DFT results

Q: What does r2SCAN+U give for Cu3MnO6 (Cmmm)?
A: The principal component of the electric field gradient at the manganese site is 2.78 ×10²¹ V/m², the η_Q(Mn) is 0.85, the Mn quadrupolar coupling constant C_Q (absolute value) is 22.2 MHz and the highest-frequency Mn NQR line is 6.02 MHz.